Computed values

FeNi₂Te₄ (C2/m, monoclinic), at a pressure of 5 GPa | r²SCAN | distance from tellurium to the furthest atom in its first coordination sphere: 2.666 Å | ΔV/V_0: -4.989 %
CoTe5 (P2/m), at 3 GPa | GGA-PBEsol | distance from tellurium to the furthest atom in its first coordination sphere: 3.098 Å | ΔV/V_0: -5.260 %